At the HSEsol level, hexagonal ordered In0.5Ga0.5Se (P63mc) shows a theoretical E_gap of 1.12 eV.
At the HSE06@PBE level, rhombohedral N2SiZn (R3m) shows a theoretical E_g^dir of 2.348 eV.